{"formula": "tetragonal RhAuPb4(100)", "sg": "I422", "case": "10.7 Å thick film", "xc": "DFT (PBE)", "surface energy γ [J/m^2]": 0.36}
{"formula": "CoNiSi2", "sg": "Pmc21", "case": "(010) surface, 11.5 Å film", "xc": "DFT (r2SCAN)", "remark": "doubtful: it includes the strain energy of another functional's geometry", "surface energy γ [J/m^2]": 3.26}
{"formula": "Pt2Mo-type VNi2(001)", "sg": "Immm", "case": "11.3 Å thick film", "xc": "DFT (r2SCAN)", "remark": "doubtful: it includes the strain energy of another functional's geometry", "surface energy γ [J/m^2]": 2.99}
{"formula": "wurtzite InN", "sg": "P63mc", "case": "(11-20) surface, 7.2 Å film", "xc": "DFT (PBEsol)", "remark": "doubtful: it includes the strain energy of another functional's geometry", "surface energy γ [J/m^2]": 1.37}
{"formula": "orthorhombic YTaSi2(010)", "sg": "Pmc2_1", "case": "15.9 Å thick film", "xc": "RPBE", "remark": "doubtful: it includes the strain energy of another functional's geometry", "surface energy γ [J/m^2]": 1.29}
{"formula": "Co2Al", "sg": "P-3m1", "case": "(11-20) surface, 5.9 Å film", "xc": "DFT (r2SCAN)", "remark": "doubtful: it includes the strain energy of another functional's geometry", "surface energy γ [J/m^2]": 2.29}
{"formula": "ZrSe2", "sg": "Pca21", "case": "(100) surface, 6.7 Å film", "xc": "DFT (PBEsol)", "surface energy γ [J/m^2]": 0.85}
{"formula": "rutile GeO2", "sg": "P42/mnm", "case": "(101) surface, 7.2 Å film", "xc": "DFT (LDA)", "surface energy γ [J/m^2]": 1.98}
{"formula": "lautite (CuAsS)", "case": "(001)-oriented surface, 5.4 Å thick film", "xc": "PET-MAD-S 1.6 (machine-learned potential)", "surface energy γ [J/m^2]": 1.03}
{"formula": "rhombohedral Ga2CO(11-20)", "sg": "R3m", "case": "6.6 Å thick film", "xc": "DFT (PBE)", "remark": "doubtful: it includes the strain energy of another functional's geometry", "surface energy γ [J/m^2]": 1.16}
{"formula": "rhombohedral sodium bismuth sulfide(11-20)", "sg": "R-3m", "case": "16.3 Å thick film", "xc": "PBE+D3(BJ)", "remark": "doubtful: it includes the strain energy of another functional's geometry", "surface energy γ [J/m^2]": 0.83}
{"formula": "tetragonal AgCoAl(110)", "sg": "I4mm", "case": "8.2 Å thick film", "xc": "DFT (PBEsol)", "surface energy γ [J/m^2]": 1.76}
{"formula": "monoclinic FePdSi2(001)", "sg": "P2_1", "case": "14.0 Å thick film", "xc": "DFT (r2SCAN)", "remark": "doubtful: it includes the strain energy of another functional's geometry", "surface energy γ [J/m^2]": 1.68}
{"formula": "tetragonal ZrVC2(110)", "sg": "P4/mmm", "case": "4.4 Å thick film", "xc": "PET-OMat-S (machine-learned potential)", "surface energy γ [J/m^2]": 1.12}
{"formula": "cubic NbTaMo2(110)", "sg": "Fm-3m", "case": "4.5 Å thick film", "xc": "DFT (PBE)", "surface energy γ [J/m^2]": 2.66}
{"formula": "monoclinic SnGe2N4(010)", "sg": "P2_1/m", "case": "6.4 Å thick film", "xc": "MACE-MPA-0+D3(BJ) (machine-learned potential)", "surface energy γ [J/m^2]": 1.69}
{"formula": "delta-Ni2Al3(0001)", "case": "14.8 Å thick film", "xc": "PET-OMat-S (machine-learned potential)", "surface energy γ [J/m^2]": 1.67}
{"formula": "hcp Ru", "sg": "P63/mmc", "case": "(10-10) surface, 7.0 Å film", "xc": "optB88-vdW", "surface energy γ [J/m^2]": 3.17}
{"formula": "rocksalt titanium nitride(001)", "case": "4.3 Å thick film", "xc": "PET-MAD-S 1.6 (machine-learned potential)", "surface energy γ [J/m^2]": 1.53}
{"formula": "PtPdGe2", "sg": "Pmc21", "case": "(010) surface, 12.3 Å film", "xc": "DFT (PBEsol)", "surface energy γ [J/m^2]": 1.84}
{"formula": "tetragonal CeNi2As2(100)", "sg": "I4/mmm", "case": "4.0 Å thick film", "xc": "DFT (PBEsol)", "surface energy γ [J/m^2]": 1.27}
{"formula": "Heusler LiNi2Sn(110)", "case": "10.6 Å thick film", "xc": "DFT (LDA)", "remark": "doubtful: it includes the strain energy of another functional's geometry", "surface energy γ [J/m^2]": 1.28}
{"formula": "rhombohedral dititanium nitride(11-20)", "sg": "R-3m", "case": "7.5 Å thick film", "xc": "DFT (PBE)", "remark": "doubtful: it includes the strain energy of another functional's geometry", "surface energy γ [J/m^2]": 2.69}
{"formula": "hexagonal Mn3Ga(0001)", "sg": "P6_3/mmc", "case": "4.0 Å thick film", "xc": "DFT (LDA)", "surface energy γ [J/m^2]": 2.08}